Simulation summary

Compound & Space group & Case & Method & Remark & Interatomic distance of the most elongated Ru-Al neighbor pair at 0% strain in tension [angstrom] & Interatomic distance of the most elongated Ru-Al neighbor pair at 1% strain in tension [angstrom] & Interatomic distance of the most elongated Ru-Al neighbor pair at 2.5% strain in tension [angstrom] & Interatomic distance of the most elongated Ru-Al neighbor pair at 5% strain in tension [angstrom] & Interatomic distance of the most elongated Ru-Al neighbor pair at 7.5% strain in tension [angstrom] & Interatomic distance of the most elongated Ru-Al neighbor pair at 10% strain in tension [angstrom] \\
\hline
RuAl & Pm-3m & in tension along [110], other stresses relaxed & r2SCAN & run without spin, though a magnetic state lies lower at the highest stress & 2.582 & 2.595 & 2.617 & 2.654 & 2.693 & 2.734 \\